{"formula": "Ca2Al2O5", "sg": "Ima2", "case": "Zr substituting for Ca, 1 in 8", "xc": "r²SCAN", "energy of substitution [eV]": 3.38}
{"formula": "Ca4RuO6", "sg": "R-3c", "xc": "optB88-vdW", "remark": "doubtful: it includes the strain energy of another functional's geometry", "ΔHf [eV/atom]": -2.86}
{"formula": "Li2RaSnSe4(100) surface", "sg": "I-42m", "case": "7.1 Å film", "xc": "HSE", "ionisation energy [eV]": 6.55}
{"formula": "ZnIr2Sn2(10-11) surface", "sg": "P-3m1", "case": "12.4 Å film", "xc": "SOGGA", "density of states within about 0.2 eV of the Fermi energy [states/eV per atom]": 0.439}
{"formula": "Nb3Hg2", "sg": "I4/mmm", "xc": "HISS", "theoretical energy band gap [eV]": 0.00}
{"formula": "PrCo2B2", "sg": "I4/mmm", "xc": "PBEsol+SOC", "density of states within about 0.2 eV of the Fermi energy [states/eV per atom]": 1.407, "maximum local spin moment [μ_B]": 1.715, "magnitude of the largest atomic orbital magnetic moment [μ_B]": 1.194}
{"formula": "SnAt2", "sg": "P63mc", "case": "2D form, 2 layers", "xc": "N12-SX", "theoretical minimum direct energy gap [eV]": 2.046, "harmonic average of the effective mass of holes over crystal directions [m_0]": 1.016}
{"formula": "TiAl3", "case": "(111) slab, about 9 Å thick", "xc": "GGA-PBEsol", "vacuum work function [eV]": 4.43}
{"formula": "Mg5Se4Te", "sg": "I-4m2", "xc": "HSE12s", "theoretical energy band gap [eV]": 2.78}
{"formula": "CsClF6(11-20) surface", "sg": "R-3m", "case": "14.3 Å film", "xc": "SG4", "EA [eV]": 4.69}
{"formula": "Zr3Pt2PdZn3", "sg": "P-62m", "case": "(10-10) surface, 12.4 Å film", "xc": "GGA-PBEsol", "theoretical energy band gap [eV]": 0.00}
{"formula": "NaLiTe", "sg": "P4/nmm", "case": "(100) surface, 13.4 Å film", "xc": "HSE", "average nearest-neighbor distance [Å]": 2.837, "distance between the top and bottom atomic planes of the slab [Å]": 11.16, "shortest interatomic contact [Å]": 2.621}
{"formula": "SnTe5", "case": "(100) slab, about 11 Å thick, with Se for the outermost Te", "xc": "GGA-PBEsol", "average nearest-neighbor distance [Å]": 2.793, "thickness d from the bottommost to the topmost atom [Å]": 8.130, "nearest-neighbour distance from a substitution site to the rest of the slab [Å]": 2.673}
{"formula": "SrNi3Ge2", "sg": "P63/mmc", "xc": "GGA-PBEsol", "ΔHf [eV/atom]": -0.49}
{"formula": "SrTaNO2", "sg": "I4cm", "xc": "r²SCAN", "unit-cell parameter a [Å]": 5.583, "c-axis length [Å]": 8.450}
{"formula": "Ni5Ga4Al(110) surface", "sg": "P4/mmm", "case": "8.2 Å film", "xc": "r²SCAN", "specific surface energy [J/m^2]": 1.32}
{"formula": "AlB2N2P(100) surface", "sg": "I-4m2", "case": "8.9 Å film", "xc": "r²SCAN", "ionisation energy [eV]": 4.51}
{"formula": "In8GaBi2(010) surface", "sg": "Immm", "case": "8.0 Å film", "xc": "PET-OMAD-S (machine-learned potential)", "specific surface energy [J/m^2]": 0.38}
{"formula": "Mn2CoO6", "case": "sheet", "xc": "GGA-PBEsol", "remark": "not the ground state", "maximum local spin moment [μ_B]": 2.505}
{"formula": "Cs2RuF2Br4", "sg": "I4/mmm", "xc": "optB88-vdW", "maximum local spin moment [μ_B]": 1.466}
{"formula": "TaV2W3", "sg": "P4/mmm", "xc": "r²SCAN", "unit-cell parameter a [Å]": 3.123, "c-axis length [Å]": 9.376, "ρ [g/cm^3]": 15.15, "average nearest-neighbor distance [Å]": 2.686, "shortest interatomic contact [Å]": 2.665}
{"formula": "TiNb2Ga2", "sg": "P4/mbm", "xc": "r²SCAN", "theoretical energy band gap [eV]": 0.00}
{"formula": "MgGaNO", "sg": "Pca21", "xc": "HISS", "theoretical energy band gap [eV]": 4.24}
{"formula": "CoPdNi2(11-20) surface", "sg": "P-6m2", "case": "3.8 Å film", "xc": "vdW-DF-C09", "remark": "doubtful: it includes the strain energy of another functional's geometry", "specific surface energy [J/m^2]": 2.85}
{"formula": "MoWTe4", "sg": "Pmn21", "xc": "r²SCAN+SOC", "theoretical energy band gap [eV]": 0.00}
{"formula": "Zr5TaSb2", "sg": "C2/c", "case": "arsenic-on-antimony substitution (As_{Sb}), 1 in 8", "xc": "GGA-PBEsol", "density of states within about 0.4 eV of the Fermi energy [states/eV per atom]": 0.826}
{"formula": "Zr2Ti4MoN7(001) surface", "sg": "C2/m", "case": "13.5 Å film", "xc": "HSE", "remark": "doubtful: it includes the strain energy of another functional's geometry", "specific surface energy [J/m^2]": 1.86}
{"formula": "BaSrCu6O8", "sg": "Immm", "xc": "MACE-MPA-0 (machine-learned potential)", "shear sound speed (polycrystalline) [km/s]": 2.664, "Debye temperature derived from elastic moduli [K]": 360.4}
{"formula": "NaLi3N12", "sg": "C2/m", "xc": "r²SCAN", "harmonic average of the effective mass of holes over crystal directions [m_0]": 1.955, "energy relative to the composition-weighted average of LiN3 and NaN3 in their C2/m forms [meV atom⁻¹]": 11.66}
{"formula": "Zr3Pt3Al2Ga", "sg": "Amm2", "xc": "r²SCAN", "remark": "doubtful: it relaxed to a cell whose proportions differ from the given one's by over 8%", "density of states within about 0.4 eV of the Fermi energy [states/eV per atom]": 0.549, "energy relative to the composition-weighted average of ZrPtGa and ZrPtAl in their P-62m forms [meV atom⁻¹]": 1.290}
{"formula": "Ti10PtSb5", "sg": "I422", "case": "neutral titanium-on-antimony antisite defect (Ti_{Sb}) (next to 2 Pt and 8 Ti), 32-atom cell", "xc": "HISS", "density of states within about 0.4 eV of the Fermi energy [states/eV per atom]": 0.473}
{"formula": "V3S2", "sg": "I4/mmm", "xc": "DFT-LDA", "density of states within about 0.2 eV of the Fermi energy [states/eV per atom]": 0.702}